| Compound | Symmetry | Theory | net magnetization [Bohr magnetons per atom] |
|---|---|---|---|
| rock-salt indium(III) nitride | Fm-3m | r2SCAN+rVV10 | 0.0 |
| LiLaSn | F-43m | DFT (PBE) | 0.0 |
| Y2CAt2 | R-3m | r2SCAN+rVV10 | 0.0 |
| yttrium tungstate | R32 | DFT (r2SCAN) | 0.0 |